First-principles data

r2SCAN ΔSCF on r2SCAN+rVV10 geometries gives a C atom (in C2H5N; bonded to 3 H and N) of the adsorbed product of the step NMe2* → MeN=CH2* + H* (earlier: NMe2 is adsorbed alone) on bare (111)-oriented rhodium surface (areal coverage of 1.01 per square nanometer) (remark: its lab check passed, but had no case like this; the product may have lower forms) a BE(C 1s) relative to the Fermi edge with single-line experimental calibration of 285.00 eV.

PBEsol ΔSCF on r2SCAN+rVV10 geometries predicts that a C atom (in C14H18Ru; bonded to H and 2 C, and to Ru of the surface; C-C 1.44 Å, C-surface Ru 2.26 Å; one of 2 alike) of reacted Ru(EtCp)2 (rearranged) on bare (0001)-oriented ruthenium surface (areal coverage of 0.99 per square nanometer) (remark: its lab check passed, but had no case like this; other products may be lower) has a BE(C 1s) relative to the Fermi edge with single-line experimental calibration of 284.23 eV.

r2SCAN ΔSCF on r2SCAN+rVV10 geometries gives a C atom (in C2H3O2, which has no bond to the surface; bonded to 2 O and C) of reacted acetic acid (split into C2H3O2 (with no bond to the surface) and H (on N)) on AlN(10-10), with one NH2 on each top Al and one H on each top N (coverage 1.08 per nm²) (remark: its lab check passed, but had no case like this; other products may be lower) a binding energy E$_b$ of the carbon 1s level with respect to the vacuum level of the surface without adsorbates (calibrated to one measured line) of 292.06 eV.

PBEsol ΔSCF on r2SCAN+rVV10 geometries predicts that a C atom (bonded to H, C and N; one of 2 alike) of intact adsorbed 1,3-dimethylimidazol-2-ylidene on amorphous SiO$_2$ with a surface fluorine density of 4.1 nm⁻² (areal coverage of 0.69 per square nanometer) (remark: its lab check passed, but had no case like this; one small patch, and a learned potential made the glass; the surface is metastable, as it has a lower form) has a binding energy E$_b$ of the carbon 1s level with respect to the vacuum level of the surface without adsorbates (calibrated to one measured line) of 292.01 eV.

r2SCAN ΔSCF on r2SCAN+rVV10 geometries predicts that a C atom (in C9H21O3Ti; bonded to H, O and 2 C; one of 3 alike) of the adsorbed product of the step O-H* + Ti(OiPr)4 → O-Ti(OiPr)3* + iPrOH on OH-terminated amorphous HfO$_2$ (6.7 OH nm⁻²) (areal coverage of 0.84 per square nanometer) (remark: its lab check passed, but had no case like this; one small patch, and a learned potential made the glass; the product may have lower forms) has a binding energy E$_b$ of the carbon 1s level with respect to the vacuum level of the surface without adsorbates (calibrated to one measured line) of 290.76 eV.

PBEsol ΔSCF on r2SCAN+rVV10 geometries gives a C atom (bonded to H and 3 F) of intact adsorbed CHF3 on pristine anatase TiO$_2$(101) (areal coverage of 0.86 per square nanometer) (remark: its lab check passed, but had no case like this) a binding energy E$_b$ of the carbon 1s level with respect to the vacuum level of the surface without adsorbates (calibrated to one measured line) of 297.49 eV.

HSE06 ΔSCF on r2SCAN+rVV10 geometries predicts that a C atom (bonded to 3 H and C) of intact adsorbed EtSH on bare GaN(10-10) (coverage 1.01 per nm²) (remark: its lab check passed, but had no case like this; at best metastable, as a reacted form is lower) has a binding energy E$_b$ of the carbon 1s level with respect to the vacuum level of the surface without adsorbates (calibrated to one measured line) of 290.53 eV.

PBEsol ΔSCF on r2SCAN+rVV10 geometries predicts that a C atom (in C8H24N4Ta; bonded to 3 H and N; one of 8 alike) of the adsorbed product of the step O-H* + Ta(NMe2)5 → O-Ta(NMe2)4* + HNMe2 on Ge(100)-(2×1) with every dimer capped by one OH and one H, the OH groups aligned on one side of the row (areal coverage of 0.78 per square nanometer) (remark: its lab check passed, but had no case like this; the product may have lower forms) has a binding energy E$_b$ of the carbon 1s level with respect to the vacuum level of the surface without adsorbates (calibrated to one measured line) of 290.15 eV.

RPBE ΔSCF on r2SCAN+rVV10 geometries predicts that a C atom (in C13H17HfO; bonded to H, 2 C and Hf; one of 8 alike) of reacted Hf(MeCp)2Me(OMe) (split into C13H17HfO (on Mo and O) and CH3 (on Mo)) on half-monolayer (2×1) phase of O in triply coordinated sites on Mo(110) (areal coverage of 0.55 per square nanometer) (remark: its lab check passed, but had no case like this; other products may be lower) has a BE(C 1s) relative to the Fermi edge with single-line experimental calibration of 284.56 eV.

HSE06 ΔSCF on r2SCAN+rVV10 geometries predicts that a C atom (in C11H10Co2O5; bonded to 2 C and 2 Co) of the adsorbed product of the step CCTBA → CO* + C11H10Co2O5* (CCTBA dissociates at its Co-C bond) on clean (0001)-oriented α-Al$_2$O$_3$ surface (areal coverage of 0.73 per square nanometer) (remark: its lab check passed, but had no case like this; the product may have lower forms) has a binding energy E$_b$ of the carbon 1s level with respect to the vacuum level of the surface without adsorbates (calibrated to one measured line) of 289.72 eV.

RPBE ΔSCF on r2SCAN+rVV10 geometries predicts that a C atom (in C2H6Ga; bonded to 3 H and Ga; one of 2 alike) of the adsorbed product of the step GaMe3 → GaMe2* + Me* on clean (100) surface of TiN (areal coverage of 0.86 per square nanometer) (remark: its lab check passed, but had no case like this; the program warned about the relaxation's electronic state; the product may have lower forms) has a BE(C 1s) relative to the Fermi edge with single-line experimental calibration of 284.06 eV.

HSE06 ΔSCF on r2SCAN+rVV10 geometries gives a C atom (bonded to 3 H and C) of intact adsorbed BuSH on surface-hydroxylated m-ZrO$_2$(-111) (4.5 OH_br/nm²) (areal coverage of 0.75 per square nanometer) (remark: its lab check passed, but had no case like this; at best metastable, as a reacted form is lower; a bond of the surface opens) a binding energy E$_b$ of the carbon 1s level with respect to the vacuum level of the surface without adsorbates (calibrated to one measured line) of 289.54 eV.